- RuOF4 + SiH2I2 → RuOF3I + SiH2FI TS (ligand exchange, gas phase), on the singlet potential energy surface: ωB97X-D3(BJ) imaginary frequency magnitude 136 cm^-1, q_Hirshfeld (first reactant fragment) -0.26 e
- the transition state of the gas-phase insertion RhCl3 + GeH2 → Rh(GeH2Cl)Cl2, singlet path, step 2 of 2: ωB97X-D3(BJ) imaginary frequency magnitude 44 cm^-1, q_Hirshfeld (first reactant fragment) -0.23 e
- transition state of the gas-phase abstraction MoH2(EtCp)2 + OH → MoH2(cyclo[C(CHCH3)CHCHCHCH])(EtCp) + H2O, doublet reaction channel: ωB97X-D3(BJ) imaginary frequency magnitude 1487 cm^-1, d(Mo–O) of the additional bond between the reactants 2.59 Å, Mayer bond order of the extra molybdenum–oxygen bond connecting the two reactant fragments 0.36, q_Hirshfeld (first reactant fragment) 0.23 e, fragment spin population of reactant 1 0.86
- SiHCl3 + SiH4 → SiH2Cl2 + SiH3Cl TS (ligand exchange, gas phase), on the singlet potential energy surface: ωB97X-D3(BJ) imaginary frequency magnitude 285 cm^-1, Si-Si bond length for the extra bond linking the two reactants 2.91 Å, Mayer bond index of the additional Si–Si bond between the reactant fragments 0.20, q_Hirshfeld (first reactant fragment) -0.11 e
- transition state for the gas-phase protolysis reaction B(CH3)(NH2)2 + NH3 → B(NH2)3 + CH4, on the singlet potential energy surface: ωB97X-D3(BJ) imaginary frequency magnitude 1591 cm^-1, d(B–H) of the additional bond between the reactants 1.57 Å, Mayer bond order of the extra boron–hydrogen bond connecting the two reactant fragments 0.16, q_Hirshfeld (first reactant fragment) -0.16 e
- transition state for the gas-phase protolysis reaction Al(C2H5)F2 + HF → AlF3 + C2H6, on the singlet potential energy surface: ωB97X-D3(BJ) imaginary frequency magnitude 620 cm^-1, q_Hirshfeld (first reactant fragment) -0.05 e
- transition state of the gas-phase protolysis Rh(EtCp)(chd) + CH3OH → Rh(CH3O)(chd) + EtCpH, singlet path; EtCpH: 1-ethylcyclopentadiene, chd: 1,3-cyclohexadiene: ωB97X-D3(BJ) imaginary frequency magnitude 650 cm^-1, q_Hirshfeld (first reactant fragment) 0.18 e
- transition state of the gas-phase reaction HfCp2Cl2 + Si(OSiH3)3 → HfCp2Cl + SiCl(OSiH3)3, doublet path; second reactant: a molecular model of an E′ centre, which is a threefold Si with an unpaired electron; surface modeled: silica: ωB97X-D3(BJ) imaginary frequency magnitude 349 cm^-1, d(Hf–Si) of the additional bond between the reactants 4.00 Å, Mayer bond order of the extra hafnium–silicon bond connecting the two reactant fragments 0.17, d(Cl–Si) of the additional bond between the reactants 2.91 Å, Mayer bond order of the extra chlorine–silicon bond connecting the two reactant fragments 0.18, q_Hirshfeld (first reactant fragment) 0.13 e
- NbHF4 + SiH4 → NbH2F3 + SiH3F TS (ligand exchange, gas phase), on the singlet potential energy surface: ωB97X-D3(BJ) imaginary frequency magnitude 284 cm^-1, d(Nb–Si) of the additional bond between the reactants 3.03 Å, Mayer bond order of the extra niobium–silicon bond connecting the two reactant fragments 0.23, q_Hirshfeld (first reactant fragment) -0.02 e
- the transition state of the gas-phase ligand exchange SiH(CH2CH3)(CH3)2 + Zn(C2H5)2 → SiH(CH2CH3)2(CH3) + Zn(C2H5)(CH3), singlet path: ωB97X-D3(BJ) imaginary frequency magnitude 254 cm^-1, d(Si–Zn) of the additional bond between the reactants 2.43 Å, Mayer bond order of the extra silicon–zinc bond connecting the two reactant fragments 0.26, q_Hirshfeld (first reactant fragment) -0.15 e
- transition state of the gas-phase reaction CoCp(CO)2 + Si(OCH3)(OSiH3)3 → Co(CH3O)(CO)2 + Si(OSiH3)3(cyclo[CHCHCHCHCH]), triplet path, step 1 of 2; second reactant: a molecular model of a methoxy group; surface modeled: silica: ωB97X-D3(BJ) imaginary frequency magnitude 126 cm^-1, d(C–Si) of the additional bond between the reactants 2.78 Å, Mayer bond order of the extra carbon–silicon bond connecting the two reactant fragments 0.14, q_Hirshfeld (first reactant fragment) 0.20 e, fragment spin population of reactant 1 1.96
- transition state for the gas-phase protolysis reaction Rh(CH3O)2F4 + CH3OH → Rh(CH3O)3F3 + HF, S = 3/2: ωB97X-D3(BJ) imaginary frequency magnitude 72 cm^-1, q_Hirshfeld (first reactant fragment) -0.26 e, fragment spin population of reactant 1 2.02
- the transition state of the gas-phase protolysis Si(CH3)3(N(CH3)2) + CH3C(O)OH → Si(CH3)3(OC(CH3)(O)) + HN(CH3)2, singlet path: ωB97X-D3(BJ) imaginary frequency magnitude 91 cm^-1, q_Hirshfeld (first reactant fragment) 0.15 e
- transition state of the gas-phase ligand exchange IrCl3 + SiH3N(CH3)2 → Ir(N(CH3)2)Cl2 + SiH3Cl, reaction in the triplet state: ωB97X-D3(BJ) imaginary frequency magnitude 166 cm^-1, q_Hirshfeld (first reactant fragment) -0.11 e, fragment spin population of reactant 1 1.78
- the transition state of the gas-phase protolysis SiH2I2 + CH3SH → SiHI2SCH3 + H2, singlet path: ωB97X-D3(BJ) imaginary frequency magnitude 1390 cm^-1, d(Si–H) of the additional bond between the reactants 1.98 Å, Mayer bond order of the extra silicon–hydrogen bond connecting the two reactant fragments 0.13, q_Hirshfeld (first reactant fragment) -0.23 e
- the transition state of the gas-phase ligand exchange Ni(CH2CHCH2)2 + SiH3N(CH3)2 → Ni(CH2CHCH2)(N(CH3)2) + SiH3CH2CHCH2, singlet path, step 2 of 2: ωB97X-V imaginary frequency magnitude 19 cm^-1, q_Hirshfeld (first reactant fragment) 0.07 e